{"formula": "germanium", "case": "substitutional Ga neighboring substitutional S (GaGe–SGe), at the measured lattice, charge 0, spin 1/2, about C3v symmetry, nucleus: Ge with 4 Ge at 2.45 to 2.46 Å, 3.94 Å from the atom with the most spin, mean of 6 alike", "xc": "DD-PBE0 on HSE06 geometries", "remark": "the cell is far too small for this state; sensitive to the k-mesh; rough, as it's sensitive to the k-mesh; the isotropic part lacks core polarization", "⁷³Ge Fermi contact hyperfine interaction [MHz]": -18.8, "⁷³Ge axial hyperfine parameter b (defined by A∥ = a + 2b) [MHz]": -0.42}
{"formula": "rutile germanium dioxide", "case": "Al replacing Ge neighboring the O vacancy (AlGe–VO), charge 0, spin 1/2, about C2v symmetry, nucleus: Ge with 6 O at 1.86 to 1.93 Å, 3.41 Å from the atom with the most spin", "xc": "HSE06", "remark": "this charge is never the stable one; the isotropic part lacks core polarization", "⁷³Ge Fermi contact hyperfine interaction [MHz]": -37.0, "⁷³Ge axial hyperfine parameter b (defined by A∥ = a + 2b) [MHz]": -1.51}
{"formula": "zinc-blende Si0.5Ge0.5", "sg": "#216", "case": "Tc replacing Si (TcSi), an ordered alloy, charge 0, spin 1/2, about D2d symmetry, nucleus: Ge with 3 Si at 2.40 to 2.41 Å and 1 Tc at 2.42 Å, 2.42 Å from the atom with the most spin, mean of 4 alike", "xc": "PBEsol on HSE06 geometries", "remark": "another electronic state than HSE06's; not a gapped ground state in this method; the isotropic part lacks core polarization", "⁷³Ge Fermi contact hyperfine interaction [MHz]": 4.58, "⁷³Ge axial hyperfine parameter b (defined by A∥ = a + 2b) [MHz]": 0.29}